Compound; System; Method; Remark; ΔE_ads relative to the clean surface (positive = weaker adsorption) [eV]
(CH3)2NNH2(ads) on Rh(111) at a preadsorbed hfac coverage of 1.3 nm⁻²; 1.57 nm² cell, hfac: hexafluoroacetylacetonate; r2SCAN+rVV10//rev-vdW-DF2; "the same calculation in rev-vdW-DF2 missed its lab check on clean surfaces; the slab's lower magnetic state isn't used; the clean surface's cell may differ in width"; -0.47
HCOO adsorbed on Mo(110) precovered with 2.3 acac per nm²; 1.75 nm² cell, acac: acetylacetonate; optB88-vdW//rev-vdW-DF2; "the same calculation in rev-vdW-DF2 missed its lab check on clean surfaces; the layer has a lower arrangement that the search missed; the clean surface's cell may differ in width"; 0.56
SiH3 adsorbed on a Co/Si-terminated CoSi(100) slab already carrying 1.3 iPr-amd per nm²; 1.56 nm² cell, iPr-amd: N,N'-diisopropylacetamidinate; r2SCAN+rVV10//rev-vdW-DF2; "the same calculation in rev-vdW-DF2 missed its lab check on clean surfaces; the slab's lower magnetic state isn't used; the clean surface's cell may differ in width"; -0.14
H2 on the Al-precovered (16.4 atoms nm⁻²), Al/Sc-terminated Al3Sc(111) surface; 1.16 nm² cell; rev-vdW-DF2; "this method missed its lab check on clean surfaces; it binds differently on the clean surface"; 0.22
HCOOH on Ir(211) in the presence of preadsorbed acac (1.6 ligands/nm²); 1.82 nm² cell, acac: acetylacetonate; optB88-vdW//rev-vdW-DF2; "the same calculation in rev-vdW-DF2 missed its lab check on clean surfaces; the layer rearranges into a lower form than its reference; the search may have missed a lower arrangement of the layer; the clean surface's cell may differ in width"; 0.08
RuCl4 on B-precovered Ru(0001) (23.6 B/nm²); 1.02 nm² cell; RPBE//rev-vdW-DF2; "the same calculation in rev-vdW-DF2 missed its lab check on clean surfaces; the surface itself rearranges; a bond is so stretched that an adsorbate may be little more than its pieces; an adsorbed state may be short-lived; it may split as it lands; the layer has a lower arrangement that the search missed; the search may have missed a lower arrangement of the layer"; 1.15